rhombohedral InSbGeTe₄ (R3m, No. 160), -1% biaxial strain in the (0001) plane by r2SCAN+rVV10 → energy relative to the unstrained structure 1.563 meV/atom, mean in-plane normal stress in the tension-positive convention -0.836 GPa
cubic Laves phase NbCo₂, +3% uniaxial strain along [111], other dimensions held by SevenNet-0 (machine-learned potential) → energy relative to the unstrained structure 9.260 meV/atom, tension-positive uniaxial stress 7.514 GPa
tetragonal perovskite SrHfO₃, +2% biaxial strain in the (001) plane by GGA-PBEsol → energy relative to the unstrained structure 10.07 meV/atom, mean in-plane normal stress in the tension-positive convention 5.829 GPa
rock-salt GaTe, +6.75% shear strain between [001] and [110] by rSCAN (remark: doubtful) → energy relative to the unstrained structure 9.555 meV/atom
orthorhombic Ta₂O₅ (Cmmm, No. 65), +2.4% shear strain between [100] and [010] by r²SCAN → energy relative to the unstrained structure 0.385 meV/atom, τ 0.377 GPa
tetragonal ordered CaS₀.₅Se₀.₅ (P4/mmm, No. 123), -0.75% biaxial strain in the (001) plane by GGA-PBEsol → energy relative to the unstrained structure 1.256 meV/atom, mean in-plane normal stress in the tension-positive convention -1.117 GPa
monoclinic SrAsH (P2₁/m, No. 11), -1.6% biaxial strain in the (010) plane by rVV10+SOC → energy relative to the unstrained structure 2.513 meV/atom, mean in-plane normal stress in the tension-positive convention -1.153 GPa
trigonal ordered Sc₀.₅In₀.₂₅Ga₀.₂₅N (P3m1, No. 156), -0.8% uniaxial strain along [0001] by optB88-vdW → energy relative to the unstrained structure 0.305 meV/atom, tension-positive uniaxial stress -0.750 GPa
tetragonal Ti₆Nb₄CoPd (I4/mmm, No. 139), +1.5% biaxial strain in the (110) plane by GGA-PBEsol (remark: doubtful) → energy relative to the unstrained structure 2.311 meV/atom
tetragonal TaAs (I4₁md, No. 109), +3% shear strain between [001] and [110] by HSE → energy relative to the unstrained structure 4.082 meV/atom, τ 2.738 GPa
rutile SnO2 (P42/mnm), -2% biaxial strain in the (110) plane by r²SCAN → energy relative to the unstrained structure 18.46 meV/atom, mean in-plane normal stress in the tension-positive convention -12.21 GPa
CdIn2SiO6 (R3), +1.5% biaxial strain in the (0001) plane by PET-OMAD-S (machine-learned potential) → energy relative to the unstrained structure 5.424 meV/atom, mean in-plane normal stress in the tension-positive convention 5.248 GPa
hexagonal ordered Si₀.₅Ge₀.₅ (P6̄m2, No. 187), +3.6% shear strain between [0001] and [11-20] by GFN1-xTB (tight binding) → energy relative to the unstrained structure 2.939 meV/atom, τ 1.127 GPa
monoclinic YHOSe (P2₁/m, No. 11), -4.5% biaxial strain in the (001) plane, other dimensions held by MACE-MPA-0+D3(BJ) (machine-learned potential) → energy relative to the unstrained structure 38.52 meV/atom, mean in-plane normal stress in the tension-positive convention -9.253 GPa
rhombohedral B₂NP (R3m, No. 160), +1.5% biaxial strain in the (0001) plane, other dimensions held by SOGGA → energy relative to the unstrained structure 5.990 meV/atom, mean in-plane normal stress in the tension-positive convention 7.594 GPa
L12 Pt₃In (Pm3̄m, No. 221), +3.6% uniaxial strain along [001] by PET-OMat-S (machine-learned potential) → energy relative to the unstrained structure 7.184 meV/atom, tension-positive uniaxial stress 4.150 GPa
tetragonal NaMgBN₂ (I4̄m2, No. 119), -1.5% uniaxial strain along [001] by GGA-PBEsol → energy relative to the unstrained structure 0.736 meV/atom, tension-positive uniaxial stress -1.038 GPa
tetragonal ordered Sn₀.₅Ge₀.₅O₂ (I4̄m2, No. 119), +2% biaxial strain in the (001) plane by SCAN+rVV10 → energy relative to the unstrained structure 6.946 meV/atom, mean in-plane normal stress in the tension-positive convention 5.299 GPa
wurtzite BP (P63mc), -0.8% uniaxial strain along [0001] by PET-OMAD-S+D3(BJ) (machine-learned potential) → energy relative to the unstrained structure 0.877 meV/atom, tension-positive uniaxial stress -3.290 GPa
orthorhombic TiNiGe (Pnma, No. 62), +1.5% biaxial strain in the (001) plane, other dimensions held by r²SCAN → energy relative to the unstrained structure 7.058 meV/atom, mean in-plane normal stress in the tension-positive convention 5.307 GPa
hexagonal ordered RbGaSi₀.₅Ge₀.₅ (P6̄m2, No. 187), +1% biaxial strain in the (0001) plane by BEEF-vdW → energy relative to the unstrained structure 1.790 meV/atom, mean in-plane normal stress in the tension-positive convention 0.936 GPa
rhombohedral ScInSb₂S₆ (R3m, No. 160), +1.5% biaxial strain in the (0001) plane by rVV10 → energy relative to the unstrained structure 3.832 meV/atom, mean in-plane normal stress in the tension-positive convention 1.688 GPa
rhombohedral ordered Mg₀.₂₅Hg₀.₇₅S₀.₅Te₀.₅ (R3m, No. 160), +1% biaxial strain in the (0001) plane by PBEsol+D3(BJ) → energy relative to the unstrained structure 1.286 meV/atom, mean in-plane normal stress in the tension-positive convention 0.766 GPa
orthorhombic ordered Ga₀.₇₅Al₀.₂₅P₀.₂₅As₀.₇₅ (Pmm2, No. 25), -1.5% uniaxial strain along [010] by GGA-PBEsol → energy relative to the unstrained structure 1.856 meV/atom, tension-positive uniaxial stress -1.811 GPa
orthorhombic BaCu₂HfS₄ (I222, No. 23), +2.4% uniaxial strain along [100], other dimensions held by AM05 → energy relative to the unstrained structure 3.408 meV/atom, tension-positive uniaxial stress 1.947 GPa
Pt2Cu5Ni (I4/mmm), +1% biaxial strain in the (100) plane by PET-OMAD-S (machine-learned potential) → energy relative to the unstrained structure 2.316 meV/atom, mean in-plane normal stress in the tension-positive convention 3.024 GPa
tetragonal ordered Mg₀.₅Zn₀.₅Se (P4̄m2, No. 115), +0.75% shear strain between [100] and [001] by GGA-PBEsol → energy relative to the unstrained structure 0.115 meV/atom, τ 0.197 GPa
cubic NiZrF₆ (Fm3̄m, No. 225), -0.75% biaxial strain in the (001) plane by PET-OMat-S (machine-learned potential) → energy relative to the unstrained structure 1.287 meV/atom, mean in-plane normal stress in the tension-positive convention -1.710 GPa
monoclinic Na₂MgZrSe₄ (P2/m, No. 10), +1% biaxial strain in the (010) plane by MACE-MPA-0 (machine-learned potential) → energy relative to the unstrained structure 1.213 meV/atom, mean in-plane normal stress in the tension-positive convention 0.806 GPa
CdAs2 (I4122), -4.5% biaxial strain in the (110) plane, other dimensions held by optPBE-vdW → energy relative to the unstrained structure 39.50 meV/atom, mean in-plane normal stress in the tension-positive convention -5.756 GPa
trigonal Ga₄B₂As₃Sb₃ (P3m1, No. 156), +1% biaxial strain in the (0001) plane by N12 → energy relative to the unstrained structure 1.780 meV/atom, mean in-plane normal stress in the tension-positive convention 1.320 GPa
cubic ZnO (F4̄3m, No. 216), +3% uniaxial strain along [001] by GGA-PBEsol → energy relative to the unstrained structure 1.769 meV/atom, tension-positive uniaxial stress 1.833 GPa